First-principles data

According to r²SCAN+rVV10//rev-vdW-DF2, CH₃CH(CH₃)CH₃(ads) → CH₃CH(CH₂)CH₃(ads) + H(ads) on Al/Cu-terminated θ-CuAl₂(101) (remark: the same calculation in rev-vdW-DF2 missed its lab check) has an activation barrier from the adsorbed reactant of 1.52 eV and an energy of the transition state relative to the gas-phase reactant of 1.18 eV.
According to r²SCAN on HSE06 geometries, the Mg–Sc complex (Mg_Si–Sc_Si) in 4H-CSi (P6₃mc, No. 186) (4H polytype, charge +1, spin 2, on the hexagonal site of Si and the quasi-cubic site of Si, about Cs symmetry, nucleus: Mg with 4 C at 2.09 to 2.15 Å, part of the defect, 5.08 Å from the atom with the most spin) (remark: the ground state is unsure) has a quadrupole coupling eQVzz/h of ²⁵Mg of -0.91 MHz and a net spin on the atom (in its Voronoi cell) of 0.147 electrons.
At the HSE06-D3//r²SCAN+rVV10 level, CF4 adsorbed on bare monoclinic HfO2(001) (coverage 0.95 per nm², intact) (remark: not checked against measurements; the surface is metastable, as it has a lower form) shows an adsorption energy (negative if bound) of -0.25 eV.
At the DFT-r2SCAN level, an O atom (bonded to 2 Ga and 1 Zn; 3.88 Å from the defect) at interstitial H (charge -1; as H on metal; nearest metals Ga at 1.6 Å, In at 2.1 Å, In at 2.9 Å, Zn at 3.4 Å and Ga at 3.7 Å) in amorphous In-Ga-Zn oxide (In:Ga:Zn = 2:1:3) (remark: such values missed their lab check; a learned potential made the glass; usually not the lowest form at this charge; includes a lasting rearrangement of the glass) shows a quadrupole coupling C_Q of ¹⁷O of 4.78 MHz and a field-gradient asymmetry η of 0.47.
At the r²SCAN on HSE06 geometries level, the F–F complex (F_O–F_O) in rutile O₂Ti (P4₂/mnm, No. 136) (charge 0, spin 1, about C2 symmetry, nucleus: Ti with 6 O at 1.87 to 2.03 Å, 2.87 Å from the atom with the most spin, mean of 2 alike) (remark: hardly checked against measurements for such a metal; much of the isotropic part may be the PAW potential's error; the orbital term is left out, and may be large; in a test radical the isotropic part was over 25% off the all-electron value) shows an isotropic ⁴⁷Ti hyperfine coupling a of 0.66 MHz.
At the PBE0-D3(BJ)//ωB97X-D3(BJ) level, dissociative attachment of an electron to the isolated 1:1 pyridine adduct of W(CO)₄ to give the W(CO)₄⁻ anion and free pyridine (py: pyridine) (remark: not checked against measurements) shows a thermochemical threshold energy at 0 K of -0.25 eV.
According to HSE06 on r²SCAN geometries, an In atom (bonded to 5 O; 3.66 Å from the defect) at interstitial H (charge +1; as a hydroxyl; nearest metals In at 2.6 Å, Ga at 2.7 Å, In at 2.7 Å, In at 3.3 Å and In at 3.4 Å) in amorphous In-Ga-Zn-O (In:Ga:Zn = 10:1:1) (remark: such values missed their lab check, which had only other elements; a learned potential made the glass; includes a lasting rearrangement of the glass) has a quadrupole coupling C_Q of ¹¹⁵In of -145 MHz.
According to r²SCAN ΔSCF on HSE06 geometries, a Ga atom (bonded to 4 N at 1.88 to 2.34 Å; 2.0 Å from the defect's centre; 0.9 Å into the GaN from the interface at the N face (000-1) of GaN) at interstitial H (charge +1; 2.8 Å into the GaN from the interface at the N face (000-1) of GaN) in a stack of pseudomorphic Al₀.₂₅Ga₀.₇₅N/GaN(0001) (remark: atoms' shifts narrowly missed their lab check; one small model of the interface; the alloy is an ordered stand-in) has a core-level Ga 2p binding-energy shift (relative to the same atom without the defect) of 1.08 eV.